Calculated properties

Within r²SCAN, gold on the silicon site at the undissociated 60° dislocation in Si (Fd-3m, cubic) (Burgers vector 1/2⟨110⟩, line along ⟨110⟩, glide plane (111), core structure: glide set, with a 5/7 ring and its core atoms paired along the line, one defect per 15.4 Å of line) is found to have a nearest-neighbour distance of Au in the bulk, charge state 0 of 2.42 Å, a Lowdin charge of Au, bulk defect in charge state 0 of 0.69 e, a Hirshfeld μ(Au), bulk site, charge state 0 of 0.56 Bohr magnetons and a bulk defect relaxation volume (q = 0) of 3.2 Å3.